crystal  space group  functional  remark  result  experiment
MnV2Br6  Pnn2, orthorhombic  r2SCAN+rVV10  -  volume 25.3 A^3/atom  -
AuICl  C2/c  HSE06  -  computed electronic band gap 1.18 eV  -
Mo2O4F  C2/c, monoclinic  r2SCAN+U  -  formation energy from the elements -2.12 eV atom⁻¹  -
Co5O4(PO4)  I-4m2, tetragonal  r2SCAN  -  max. atomic moment 2.59 μB  -
yttrium disulfide  P21/c, monoclinic  HSE06  -  formation energy from the elements -1.92 eV atom⁻¹  -
TlBC4N4  I41/a  r2SCAN  -  density ρ 2.98 g/cm^3; E_compound − E_competing phases 487 meV per atom; cohesive energy 5.58 eV atom⁻¹  density 2.895 g/cm³ (tetragonal, calculated from X-ray cell)
K3Mn2Sn2  P6/mmm  r2SCAN  the magnetic order is undecided  max. atomic moment 4.30 μB; magnetization 0.00 T; absolute spin polarisation at the Fermi level 1 %; energy gain of the FM state over the most stable alternative spin configuration -1 meV per magnetic atom  -
CaFe4O6  Cmcm  r2SCAN+U  -  density ρ 5.11 g/cm^3; E_compound − E_competing phases 22 meV per atom  -
Mn2Be4As2Te3  I-4m2, tetragonal  HSE06  -  computed minimum direct band gap 1.03 eV  -
Cs3Hg2MnCl9  R-3m  r2SCAN+U+rVV10  -  formation energy from the elements -1.60 eV atom⁻¹  -
GdBS3  P-1, triclinic  r2SCAN  -  computed electronic band gap 2.38 eV  -
Fe3CrO6  C2/m  r2SCAN+U  -  formation energy from the elements -1.82 eV atom⁻¹  -
CsKTa2Si4O14  Amm2, orthorhombic  r2SCAN  -  total magnetic moment per atom 0.00 μB per atom  -
Ag2LaLuS4  P21, monoclinic  r2SCAN  -  total magnetic moment per atom 0.00 μB per atom  -
Ga2CrMoO6  R3, rhombohedral  r2SCAN  -  volume 10.2 A^3/atom  -
LaHBr  R-3m, rhombohedral  r2SCAN+rVV10  -  density ρ 5.01 g/cm^3; E_compound − E_competing phases -35 meV per atom; cohesive energy 4.14 eV atom⁻¹; electronic density of states at the Fermi level N(EF) 0.15 per eV per atom  -